DFT results

Compound & Theory & Remark & Dissociation energy (T = 0 K) [eV] \\
\hline
gas-phase fragmentation of RhHF2⁺ to F⁺ and neutral RhHF & ωB97M-V//ωB97X-D3(BJ) & not checked against measurements & 10.49 \\
the gas-phase dissociation SiCl3(OSiMe3)⁻ → SiCl2(OSiMe3) + Cl⁻ & ωB97M-V//ωB97X-D3(BJ) & not checked against measurements & 1.65 \\
gas-phase dissociation Hf(NMe2)2(OiPr)⁻ → Hf(NMe2)(OiPr)⁻ + NMe2 & ωB97M-V//ωB97X-D3(BJ) & not checked against measurements & 3.81 \\
CoBr2⁻ formation by gas-phase elimination of atomic O from CoOBr2⁻ & ωB97M-V//ωB97X-D3(BJ) & not checked against measurements; unsure, as CCSD(T) disagrees; the double hybrid and the other functionals disagree & 3.44 \\
the gas-phase dissociation ZrCp⁻ → Zr⁻ + Cp & ωB97M-V//ωB97X-D3(BJ) & not checked against measurements; spin-contaminated; an atom's spin-orbit lowering may be too small & 4.34 \\
the gas-phase dissociation AlCl2(OEt)⁺ → AlCl(OEt)⁺ + Cl & ωB97M-V//ωB97X-D3(BJ) & not checked against measurements & 2.18 \\
the gas-phase dissociation Re(NMe2)⁺ → Re⁺ + NMe2 & ωB97M-V//ωB97X-D3(BJ) & not checked against measurements; a ground state's spin is unsure & 3.18 \\
the gas-phase dissociation MoMeF3⁻ → MoMeF2 + F⁻ & ωB97M-V//ωB97X-D3(BJ) & not checked against measurements & 3.08 \\